{"compound": "Ag5 Sr2 Zn5", "space_group": "P6mm", "method": "PW91", "remark": "doubtful", "density of states within about 0.4 eV of the Fermi level [states/eV per atom]": 0.478}